| Crystal | Case | Theory | Remark | Result |
|---|---|---|---|---|
| amorphous Ga-Zn oxide (Ga:Zn = 5:1) | Ga atom (neighbours O at 1.89, 1.90, 1.97 and 2.01 Å; H at 1.62 Å; nearest metal Ga at 2.97 Å; 1.62 Å from the defect) at an O vacancy holding two H (charge 0; as two H on metals; the missing O was bonded to 3 Ga; nearest metals Ga at 1.7 Å, Ga at 1.9 Å, Ga at 2.0 Å, Ga at 3.2 Å and Zn at 3.2 Å) | r²SCAN | such values missed their lab check; a learned potential made the glass; includes a lasting rearrangement of the glass | ⁷¹Ga NMR quadrupolar coupling parameter C_Q -18.9 MHz; electric field gradient asymmetry parameter 0.79 |
| amorphous In-Ga oxide (In:Ga = 1:5) | Ga atom (bonded to 4 O at 1.87 to 1.90 Å), defect-free, quenched sample 4 | r²SCAN | such values missed their lab check; a learned potential made the glass | ⁷¹Ga NMR quadrupolar coupling parameter C_Q -17.0 MHz; electric field gradient asymmetry parameter 0.76 |
| amorphous In-Ga-Zn oxide (In:Ga:Zn = 2:3:1) | Ga atom (bonded to 4 O; 2.70 Å from the defect) at interstitial H (charge -1; as a hydroxyl; nearest metals Zn at 2.4 Å, In at 2.5 Å, In at 2.5 Å, Ga at 2.7 Å and Ga at 2.7 Å) | LAK on r²SCAN geometries | such values missed their lab check; a learned potential made the glass; metals trap two of the electrons, and in HSE06 such forms are almost never as stable as charge +1 | ⁷¹Ga NMR quadrupolar coupling parameter C_Q 11.6 MHz |
| amorphous In-Ga oxide (In:Ga = 1:2) | Ga atom (bonded to 5 O; to 4 O without the defect; 3.85 Å from the defect) at interstitial H (charge -1; as a hydroxyl; nearest metals Ga at 2.5 Å, In at 2.7 Å, Ga at 2.8 Å, Ga at 3.0 Å and In at 3.1 Å) | HSE06 on r²SCAN geometries | such values missed their lab check; a learned potential made the glass; metals trap two of the electrons, and in HSE06 such forms are almost never as stable as charge +1; the sign means little, as η is near 1 | ⁷¹Ga NMR quadrupolar coupling parameter C_Q -14.9 MHz |
| amorphous gallium zinc oxide with an atomic Ga:Zn ratio of 2:1 | Ga atom (bonded to 4 O; 3.62 Å from the defect) at an O vacancy (charge +2; the missing O was bonded to 2 Ga and 1 Zn; nearest metals Zn at 1.7 Å, Ga at 2.2 Å, Ga at 2.6 Å, Ga at 3.1 Å and Zn at 3.1 Å) | LAK on r²SCAN geometries | such values missed their lab check; a learned potential made the glass; includes a lasting rearrangement of the glass | ⁷¹Ga NMR quadrupolar coupling parameter C_Q -23.3 MHz |
| amorphous Ga2O3 | Ga atom (bonded to 4 O; 3.48 Å from the defect) at an O vacancy holding two H (charge +2; as one H on metal and a hydroxyl; the missing O was bonded to 3 Ga; nearest metals Ga at 1.8 Å, Ga at 1.9 Å, Ga at 2.3 Å, Ga at 3.0 Å and Ga at 3.7 Å) | LAK on r²SCAN geometries | such values missed their lab check; a learned potential made the glass | ⁷¹Ga NMR quadrupolar coupling parameter C_Q -21.4 MHz |
| amorphous oxide with a metal composition of In:Ga:Zn = 3:2:1 | Ga atom (bonded to 4 O; 2.79 Å from the defect) at interstitial H (charge -1; as a hydroxyl; nearest metals Ga at 2.4 Å, In at 2.7 Å, Ga at 2.8 Å, Ga at 3.0 Å and Ga at 3.0 Å) | r²SCAN | such values missed their lab check; a learned potential made the glass; metals trap two of the electrons, and in HSE06 such forms are almost never as stable as charge +1; the sign means little, as η is near 1 | ⁷¹Ga NMR quadrupolar coupling parameter C_Q -12.6 MHz; electric field gradient asymmetry parameter 0.97 |